PET-OMat-S (machine-learned potential) run on LaHfRh2 [P4/mmm] finished: formation enthalpy = -0.76 eV atom⁻¹